Within r²SCAN, MnPo (P6<sub>3</sub>/mmc, No. 194) is found to have a highest Γ-point phonon frequency without LO–TO splitting of 169 1/cm, a ratio of strongest-line to total infrared intensity (I<sub>max</sub>/I<sub>tot</sub>) of 73 %, an integrated intensity of the strongest infrared band of 445 km/mol per formula unit, a volume-normalised total infrared band strength of 11.31 km/mol per Å³ and a ν (strongest IR line) of 117 1/cm.